Calculated properties

Q: What does mBEEF give for YZrIr2Al intermetallic (I-4m2, No. 119) (+2.4% axial strain along [001] at fixed cross-section)?
A: The electronic density of states near the Fermi level (within about 0.2 eV) is 0.697 states/eV per atom, the energy relative to the unstrained structure is 8.198 meV per atom and the uniaxial normal stress (compression negative) is 5.464 GPa.

Q: What does OFR2 give for the titanium telluride Ti3Te (P63/mmc, No. 194)?
A: The electronic density of states near the Fermi level (within about 0.2 eV) is 1.258 states/eV per atom and the energy per atom referenced to the Pm-3n structure is 77.35 meV per atom.

Task: estimate the BEEF-vdW result for TaTiMo2 intermetallic (C2/m, No. 12).
Answer: electronic density of states near the Fermi level (within about 0.2 eV) 1.156 states/eV per atom and mean Fermi velocity ⟨v_F⟩ 4.355 10⁵ m/s

Q: What does optB86b-vdW give for L12 TiPt3 (+2% axial strain along [111] at fixed cross-section)?
A: The electronic density of states near the Fermi level (within about 0.2 eV) is 0.471 states/eV per atom, the mean Fermi velocity ⟨v_F⟩ is 2.383 10⁵ m/s, the energy relative to the unstrained structure is 7.795 meV per atom and the uniaxial normal stress (compression negative) is 8.203 GPa.

Task: estimate the AM05 result for Ti3VC2N2 (R-3m).
Answer: electronic density of states near the Fermi level (within about 0.2 eV) 0.397 states/eV per atom

Experiment gives unstrained FeGe (hexagonal, P6/mmm) an ordered moment of 1.7 μB (for Fe, neutron diffraction).
Q: What does PBEsol+SOC give for hexagonal iron germanide (-3.6% axial strain along [1-100] at fixed cross-section)?
A: The electronic density of states near the Fermi level (within about 0.2 eV) is 0.771 states/eV per atom, the largest on-site spin moment is 1.569 μB and the maximum absolute site-resolved orbital moment m_orb is 0.046 μB.

Task: estimate the HSE06 hybrid DFT result for In4BAs4Sb (R3m).
Answer: electronic density of states near the Fermi level (within about 0.2 eV) 0.059 states/eV per atom

Q: What does HSE06 hybrid DFT give for the copper platinum silicide CuPt2Si (C2/m, No. 12)?
A: The electronic density of states near the Fermi level (within about 0.2 eV) is 0.184 states/eV per atom.

Task: estimate the HISS result for CsCl-type RhIn (+1.6% (110) biaxial strain).
Answer: electronic density of states near the Fermi level (within about 0.2 eV) 0.341 states/eV per atom, mean Fermi velocity ⟨v_F⟩ 6.030 10⁵ m/s, energy relative to the unstrained structure 6.050 meV per atom and half-trace of the in-plane stress tensor (compression negative) 3.425 GPa

Task: estimate the AM05 result for HgMn3STe3 (Amm2) (on the lattice of HgZn3STe3).
Answer: electronic density of states near the Fermi level (within about 0.2 eV) 0.537 states/eV per atom, near-E_F spin polarization -51.62 % and largest on-site spin moment 4.180 μB

Q: What does GGA-PBEsol give for the tungsten gallium carbide W2GaC (R3m, No. 160)?
A: The electronic density of states near the Fermi level (within about 0.2 eV) is 0.625 states/eV per atom, the mean Fermi velocity ⟨v_F⟩ is 4.459 10⁵ m/s, the Voigt–Reuss–Hill shear modulus is 92.18 GPa, the E_VRH is 242.2 GPa, the elastic constant C11 is 300.7 GPa and the elastic constant C12 is 110.3 GPa.

Q: What does vdW-DF-cx give for NiAg4Cu2 intermetallic (I4/mmm, No. 139)?
A: The electronic density of states near the Fermi level (within about 0.2 eV) is 0.381 states/eV per atom.

Q: What does GFN1-xTB (tight binding) give for GeSi3 (R-3, No. 148) (+1% (0001) biaxial strain, out-of-plane dimension fixed)?
A: The electronic density of states near the Fermi level (within about 0.2 eV) is 0.129 states/eV per atom, the energy relative to the unstrained structure is 1.908 meV per atom and the half-trace of the in-plane stress tensor (compression negative) is 1.458 GPa.

Q: What does HSE06 hybrid DFT give for CoAu2CuSn2 intermetallic (Immm, No. 71) (-0.75% [100] uniaxial strain) (remark: not the ground state)?
A: The electronic density of states near the Fermi level (within about 0.2 eV) is 0.307 states/eV per atom, the near-E_F spin polarization is -15.17 % and the largest on-site spin moment is 2.043 μB.

Q: What does GGA-PBEsol give for Y2C electride (R-3m)?
A: The electronic density of states near the Fermi level (within about 0.2 eV) is 0.932 states/eV per atom and the mean Fermi velocity ⟨v_F⟩ is 2.288 10⁵ m/s.

Task: estimate the r2SCAN meta-GGA result for Zr2S3Te (P3m1, No. 156) (cell parameters taken from Pt2S3Te).
Answer: electronic density of states near the Fermi level (within about 0.2 eV) 0.189 states/eV per atom

Task: estimate the SOGGA result for PdIn intermetallic (Pm-3m, No. 221).
Answer: electronic density of states near the Fermi level (within about 0.2 eV) 0.332 states/eV per atom and mean Fermi velocity ⟨v_F⟩ 10.34 10⁵ m/s

Task: estimate the r2SCAN meta-GGA result for Ta2AsP (Pmc21, No. 26).
Answer: electronic density of states near the Fermi level (within about 0.2 eV) 0.358 states/eV per atom

Task: estimate the HSE06 hybrid DFT result for PtTe (Cmcm).
Answer: electronic density of states near the Fermi level (within about 0.2 eV) 0.315 states/eV per atom and mean Fermi velocity ⟨v_F⟩ 9.237 10⁵ m/s

Q: What does HSE06 hybrid DFT give for In2B3P5 (Imm2, No. 44)?
A: The electronic density of states near the Fermi level (within about 0.2 eV) is 0.049 states/eV per atom.

Q: What does TPSS give for Ca2La4Pb2ON (I4/mmm, No. 139) (cell parameters taken from Ca2La4Sn2ON)?
A: The electronic density of states near the Fermi level (within about 0.2 eV) is 0.664 states/eV per atom.

Q: What does GGA-PBEsol give for Sn2SiGe2 (R3m, No. 160)?
A: The electronic density of states near the Fermi level (within about 0.2 eV) is 0.122 states/eV per atom.

Q: What does r2SCAN+rVV10 give for the zirconium titanium telluride Zr2TiTe6 (R-3, No. 148)?
A: The electronic density of states near the Fermi level (within about 0.2 eV) is 0.332 states/eV per atom.

Q: What does HSE06 hybrid DFT give for SbAlB2P4 (Pm)?
A: The electronic density of states near the Fermi level (within about 0.2 eV) is 0.105 states/eV per atom.